DFT (LDA) run on MnIrTe₄ in P2/m finished: near-Fermi-level density of states (DOS, window half-width ≈ 0.2 eV) = 0.561 states/eV per atom, near-EF spin polarization = -16.65 %, maximum spin magnetic moment on a single atom = 3.041 Bohr magnetons
r2SCAN+D4 run on Mg₂Ca₆C in Fm-3m (remark: doubtful) finished: near-Fermi-level density of states (DOS, window half-width ≈ 0.2 eV) = 0.862 states/eV per atom
DFT-HSE06 run on AlB2-type niobium diboride in P6/mmm, +1.6% (10-10) biaxial strain, out-of-plane dimension fixed finished: near-Fermi-level density of states (DOS, window half-width ≈ 0.2 eV) = 0.295 states/eV per atom, Fermi-surface average of vF = 9.566 10⁵ m/s, ΔE vs. the undeformed cell = 10.56 meV per atom, mean biaxial stress (tension positive) = 11.24 GPa
N12 run on In₂Pd₃Au in Amm2, using the AuAg₃In₂ cell parameters finished: near-Fermi-level density of states (DOS, window half-width ≈ 0.2 eV) = 0.436 states/eV per atom
DFT-r2SCAN run on AuBa₂ in P-3m1, +3% shear, axes [11-20] and [0001] finished: near-Fermi-level density of states (DOS, window half-width ≈ 0.2 eV) = 0.831 states/eV per atom, Fermi-surface average of vF = 4.260 10⁵ m/s, ΔE vs. the undeformed cell = 0.559 meV per atom, τ_shear = 0.120 GPa
DFT-r2SCAN run on MoNa₂Br₆ in R-3 finished: near-Fermi-level density of states (DOS, window half-width ≈ 0.2 eV) = 0.373 states/eV per atom, near-EF spin polarization = 100 %, maximum spin magnetic moment on a single atom = 1.686 Bohr magnetons
PBEsol+SOC run on GaAu₇ in Fm-3m finished: near-Fermi-level density of states (DOS, window half-width ≈ 0.2 eV) = 0.365 states/eV per atom
vdW-DF3-opt2 run on Sc₃GeO in Pm-3m, using the Sc₃SnO cell parameters finished: near-Fermi-level density of states (DOS, window half-width ≈ 0.2 eV) = 1.014 states/eV per atom
DFT (LDA) run on L12 Ir₃Sc finished: near-Fermi-level density of states (DOS, window half-width ≈ 0.2 eV) = 0.995 states/eV per atom, Fermi-surface average of vF = 4.181 10⁵ m/s
DFT-r2SCAN run on RhPt₂Mo₄Nb in P-4m2 finished: near-Fermi-level density of states (DOS, window half-width ≈ 0.2 eV) = 0.604 states/eV per atom
DFT-r2SCAN run on SnHgSe₂ in P4/mmm finished: near-Fermi-level density of states (DOS, window half-width ≈ 0.2 eV) = 0.229 states/eV per atom, Fermi-surface average of vF = 8.614 10⁵ m/s
HISS+SOC run on Ga₂Ni₄TiY in P-6m2 finished: near-Fermi-level density of states (DOS, window half-width ≈ 0.2 eV) = 0.563 states/eV per atom
BEEF-vdW run on ZnPtV₄ in P4/mmm finished: near-Fermi-level density of states (DOS, window half-width ≈ 0.2 eV) = 1.101 states/eV per atom
WC run on InB₃P₂Sb₂ in P3m1 finished: near-Fermi-level density of states (DOS, window half-width ≈ 0.2 eV) = 0.138 states/eV per atom
optB88-vdW run on RuVNbC in P-3m1 finished: near-Fermi-level density of states (DOS, window half-width ≈ 0.2 eV) = 0.766 states/eV per atom
DFT-r2SCAN run on CdTa₃ in Cmmm finished: near-Fermi-level density of states (DOS, window half-width ≈ 0.2 eV) = 0.921 states/eV per atom, Fermi-surface average of vF = 3.908 10⁵ m/s, GH = 50.43 GPa, polycrystalline Young's modulus (Hill) = 137.1 GPa, ν_VRH = 0.359, isotropic aggregate VP = 3.954 km s⁻¹
r2SCAN-L run on ZrLaMg₆ in P4/mmm finished: near-Fermi-level density of states (DOS, window half-width ≈ 0.2 eV) = 0.573 states/eV per atom
BEEF-vdW run on AuIr₂Sc₄ in R-3m finished: near-Fermi-level density of states (DOS, window half-width ≈ 0.2 eV) = 0.552 states/eV per atom
MS2 run on CrVMoTaC₂ in P4mm, uniaxial strain ∥ [110]: -2% finished: near-Fermi-level density of states (DOS, window half-width ≈ 0.2 eV) = 0.511 states/eV per atom
DFT-PBEsol run on CaScNi2Al4 in Amm2, on the lattice of YScNi2Al4 finished: near-Fermi-level density of states (DOS, window half-width ≈ 0.2 eV) = 0.530 states/eV per atom
rVV10 run on Pd3TeSe5 in R3 finished: near-Fermi-level density of states (DOS, window half-width ≈ 0.2 eV) = 0.455 states/eV per atom
DFT-PBEsol run on Al₂CoLaZn in P4/mmm finished: near-Fermi-level density of states (DOS, window half-width ≈ 0.2 eV) = 0.323 states/eV per atom, GH = 57.57 GPa, polycrystalline Young's modulus (Hill) = 143.0 GPa, single-crystal elastic constant C11 = 230.8 GPa, single-crystal elastic constant C12 = 24.65 GPa, single-crystal elastic constant C13 = 22.72 GPa
rev-vdW-DF2 run on Zn₂InPdBa in I4mm finished: near-Fermi-level density of states (DOS, window half-width ≈ 0.2 eV) = 0.587 states/eV per atom
DFT-HSE06 run on W₂Nb₃ in R-3m finished: near-Fermi-level density of states (DOS, window half-width ≈ 0.2 eV) = 0.606 states/eV per atom